Simulation summary

r²SCAN + transition-state theory with a kT/h prefactor predicts that a Si dangling bond (backed by two Si and one Ge, a centre of the Pb family) near the interface of Si$_{0.5}$Ge$_{0.5}$(001)/SiO$_2$ interface with Si$_{0.5}$Ge$_{0.5}$ pseudomorphically strained to Si (0.9 Å into the Si0.5Ge0.5 from interface 1, total charge 0, reaction: Si-H → bare Si + H in a nearby bond) (remark: one path at one site in one model; more than one step, with one saddle converged; the products have a lower arrangement; the same calculation in HSE06 missed its lab check) has a base-10 logarithm of the reverse rate constant (s⁻¹) including zero-point energy at 125 °C of 6.3 and a base-10 logarithm of the reverse rate constant (s⁻¹) including zero-point energy at 400 °C of 9.3.